DFT results

According to MACE-MPA-0+D3(BJ) (machine-learned potential), In3SrNaP4 in P-43m has a softest optical mode frequency at q = 0 (negative if unstable) of 49.54 cm^-1.

According to PET-MAD-S 1.6 (machine-learned potential), SnGeO4 in Cmmm (+1.5% uniaxial strain along [010]) has a softest optical mode frequency at q = 0 (negative if unstable) of 137.6 cm^-1.